First-principles data

At the r²SCAN level, yttrium gallium telluride (Y4Ga2Te) [No. 122] shows an elastic constant (C11) of 128 GPa, an elastic constant (C12) of 33.6 GPa, an elastic constant (C13) of 23.9 GPa, an elastic constant (C33) of 126 GPa, an elastic constant (C44) of 26.5 GPa and an elastic constant (C66) of 30.1 GPa.

At the r²SCAN+U level, chromium oxide (Cr2O5) [No. 19] shows an elastic constant (C11) of 124 GPa, an elastic constant (C12) of 19.0 GPa, an elastic constant (C13) of 23.5 GPa, an elastic constant (C22) of 58.2 GPa, an elastic constant (C23) of 43.2 GPa and an elastic constant (C33) of 73.2 GPa.

At the r²SCAN+rVV10 level, CsHoCoSe3 [Cmcm] shows an elastic constant (C44) of 10.4 GPa, an elastic constant (C55) of 22.4 GPa and an elastic constant (C66) of 18.4 GPa.

According to r²SCAN, Y4AuTeS2 [No. 10] has an elastic constant (C46) of 21.5 GPa.